DFT results

Task: estimate the transition-state theory on rev-vdW-DF2//r2SCAN+rVV10 result for the etch step (*Si)2(*SiH)Ge(OH) + H2O(g) → (*Si)(*SiH)Ge(OH)2 + *SiH (H2O breaking the Ge-Si back bond) on H-covered Si0.5Ge0.5(100) surface (2×1, 1 H on each dimer atom) (Ge site with initial bond lengths Ge-O 1.81 Å and Ge-Si 2.40, 2.42, 2.46 Å, breaking the 2.42 Å bond, 1.22 nm² cell) (remark: r2SCAN+rVV10 missed its lab check on barriers; one random arrangement of the alloy).
Answer: common logarithm of the rate in s⁻¹ per empty site for crossing the barrier from the gas at 1 Torr and 25 °C -18.3, common logarithm of the rate in s⁻¹ per empty site for crossing the barrier from the gas at 1 Torr and 250 °C -9.7, common logarithm of the rate in s⁻¹ per empty site for crossing the barrier from the gas at 1 Torr and 600 °C -5.0, log10 of the rate constant in s⁻¹ for passage from the adsorbed state through the TS at 25 °C -15.4, log10 of the rate constant in s⁻¹ for passage from the adsorbed state through the TS at 250 °C -4.0 and log10 of the rate constant in s⁻¹ for passage from the adsorbed state through the TS at 600 °C 2.0

Task: estimate the transition-state theory on HSE06-D3(BJ)//r2SCAN+rVV10 result for the reaction O-H* + SiMe3Cl → O-SiMe3* + HCl (first ligand exchange) on amorphous SiO2 surface bearing 4.1 OH groups per nm² (slab model with a 1.45 nm² lateral cell) (remark: r2SCAN+rVV10 missed its lab check on barriers; one patch of a glass that a learned potential made; the reference surface relaxed to a lower form).
Answer: lg(r/s⁻¹) per free surface site, gas → TS, 1 Torr, 200 °C -5.6, lg(r/s⁻¹) per free surface site, gas → TS, 1 Torr, 300 °C -4.6, lg(r/s⁻¹) per free surface site, gas → TS, 1 Torr, 400 °C -3.9, common logarithm of the rate constant in s⁻¹ for the adsorbed reactant to cross the barrier at 100 °C -7.9, common logarithm of the rate constant in s⁻¹ for the adsorbed reactant to cross the barrier at 200 °C -3.8 and common logarithm of the rate constant in s⁻¹ for the adsorbed reactant to cross the barrier at 300 °C -1.2

Task: estimate the transition-state theory on RPBE//r2SCAN+rVV10 result for the reaction H2(g) + Cl* → H* + HCl(g) (exchange with a surface group; the two bonds swap partners) at a surface Si atom that is rebonded to a step on chlorine-passivated silicon (001) 2×1 surface having SB steps with rebonded edge atoms (slab model with a 4.73 nm² lateral cell) (remark: not checked against measurements).
Answer: lg(r/s⁻¹) per free surface site, gas → TS, 1 Torr, 400 °C -13.1, lg(r/s⁻¹) per free surface site, gas → TS, 1 Torr, 600 °C -9.1, lg(r/s⁻¹) per free surface site, gas → TS, 1 Torr, 800 °C -6.5 and lg(r/s⁻¹) per free surface site, gas → TS, 1 Torr, 1000 °C -4.8

Q: What does transition-state theory on HSE06-D3(BJ)//r2SCAN+rVV10 give for the reaction SiHCl3(g) → SiHCl2* + Cl* (dissociative adsorption; SiHCl2 goes to the Si atom and Cl to the Ga atom) at the two atoms of one dimer (bare Si and bare Ga) on otherwise H-terminated Si(001)-(2×1) (slab model with a 2.36 nm² lateral cell) (remark: r2SCAN+rVV10 missed its lab check on barriers)?
A: The lg(r/s⁻¹) per free surface site, gas → TS, 1 Torr, 400 °C is 1.3, the lg(r/s⁻¹) per free surface site, gas → TS, 1 Torr, 600 °C is 1.3, the lg(r/s⁻¹) per free surface site, gas → TS, 1 Torr, 800 °C is 1.4, the lg(r/s⁻¹) per free surface site, gas → TS, 1 Torr, 1000 °C is 1.5, the common logarithm of the rate constant in s⁻¹ for the adsorbed reactant to cross the barrier at 400 °C is 8.4 and the common logarithm of the rate constant in s⁻¹ for the adsorbed reactant to cross the barrier at 600 °C is 9.2.

Task: estimate the transition-state theory on RPBE//r2SCAN+rVV10 result for the reaction SiH4(g) + H* → SiH3* + H2(g) (exchange with a surface group; the molecule's Si atom gives one of its own H atoms to the leaving group, and takes the surface's) at a surface Ge atom on H-covered Ge(001)-2×1 (2.56 nm² cell) (remark: not checked against measurements).
Answer: lg(r/s⁻¹) per free surface site, gas → TS, 1 Torr, 300 °C -15.5, lg(r/s⁻¹) per free surface site, gas → TS, 1 Torr, 400 °C -12.3 and lg(r/s⁻¹) per free surface site, gas → TS, 1 Torr, 500 °C -10.0

Q: What does transition-state theory on RPBE//r2SCAN+rVV10 give for the etch step (*C)3SiH + HCl(g) → (*C)2SiHCl + *CH (HCl breaking the Si-C back bond) on SiC (4H polytype, (0001) surface, each top Si singly H-terminated) (simulation box with 0.98 nm² in-plane area) (remark: r2SCAN+rVV10 missed its lab check on barriers; on the hexagonally stacked one of this polytype's two terraces)?
A: The common logarithm of the rate in s⁻¹ per empty site for crossing the barrier from the gas at 1 Torr and 25 °C is -47.9, the common logarithm of the rate in s⁻¹ per empty site for crossing the barrier from the gas at 1 Torr and 250 °C is -26.2 and the common logarithm of the rate in s⁻¹ per empty site for crossing the barrier from the gas at 1 Torr and 600 °C is -14.5.

Q: What does transition-state theory on HSE06-D3(BJ)//r2SCAN+rVV10 give for the etch step CHF3(g) → CF2 (near the surface, with no covalent bond to it) + F (on 1 Hf) + H (on 1 O) (CHF3 breaking its C-F bond) on bare monoclinic HfO2(-111) (1.31 nm² cell) (remark: not checked against measurements; a lower path may exist)?
A: The log10 of the pseudo-first-order rate constant in s⁻¹ per free site, from the gas at 1 Torr and 25 °C is -5.9, the log10 of the pseudo-first-order rate constant in s⁻¹ per free site, from the gas at 1 Torr and 250 °C is -2.6, the log10 of the pseudo-first-order rate constant in s⁻¹ per free site, from the gas at 1 Torr and 600 °C is -0.5, the lg(k/s⁻¹) at 25 °C, reactant already adsorbed is -3.9, the lg(k/s⁻¹) at 250 °C, reactant already adsorbed is 3.4 and the lg(k/s⁻¹) at 600 °C, reactant already adsorbed is 7.4.

Task: estimate the transition-state theory on r2SCAN+rVV10 result for the etch step (*N)SiF3 + HCl(g) → *NH + SiClF3(g) (HCl breaking the last Si-N back bond; once the site has reacted with 2 HF) on Si3N4 (amorphous, surface F: 4.3 nm⁻², surface NH: 4.3 nm⁻²) (surface Si with pre-reaction bonds to F of 1.57, 1.57 and 1.58 Å and to N of 1.68 Å, of which the 1.68 Å one breaks, lateral cell area 1.16 nm²) (remark: this method missed its lab check on barriers; its edge-sharing tetrahedra may be unusually reactive; one patch of a glass that a learned potential made; one site of one small amorphous model; the reference surface relaxed to a lower form; the surface is metastable, as it has a lower form).
Answer: common logarithm of the rate in s⁻¹ per empty site for crossing the barrier from the gas at 1 Torr and 25 °C -10.3, common logarithm of the rate in s⁻¹ per empty site for crossing the barrier from the gas at 1 Torr and 250 °C -5.2, common logarithm of the rate in s⁻¹ per empty site for crossing the barrier from the gas at 1 Torr and 600 °C -2.4, log10 of the rate constant in s⁻¹ for passage from the adsorbed state through the TS at 25 °C -6.2, log10 of the rate constant in s⁻¹ for passage from the adsorbed state through the TS at 250 °C 1.1 and log10 of the rate constant in s⁻¹ for passage from the adsorbed state through the TS at 600 °C 4.9

Task: estimate the transition-state theory on r2SCAN+rVV10 result for the reaction (O)2GaMe* + H2O → (O)2Ga(OH)* + CH4 (co-reactant's ligand exchange; following O-H* + GaMe3 → O-GaMe2* + CH4 and then O-H* + O-GaMe2* → (O)2GaMe* + CH4; the grafted Ga is bonded to two O and two OH of the surface) on hydroxylated β-Ga2O3 substrate, (010) face, OH site density 5.8 nm^-2 (terminal) and 5.8 nm^-2 (bridging) (slab model with a 1.37 nm² lateral cell) (remark: this method missed its lab check on barriers; a higher saddle may lie on the way; a lower path may exist; the barrier may be largely the molecule's release from another site).
Answer: lg(r/s⁻¹) per free surface site, gas → TS, 1 Torr, 300 °C -1.0, lg(r/s⁻¹) per free surface site, gas → TS, 1 Torr, 400 °C -0.6, common logarithm of the rate constant in s⁻¹ for the adsorbed reactant to cross the barrier at 100 °C -5.7, common logarithm of the rate constant in s⁻¹ for the adsorbed reactant to cross the barrier at 200 °C -1.8, common logarithm of the rate constant in s⁻¹ for the adsorbed reactant to cross the barrier at 300 °C 0.7 and common logarithm of the rate constant in s⁻¹ for the adsorbed reactant to cross the barrier at 400 °C 2.5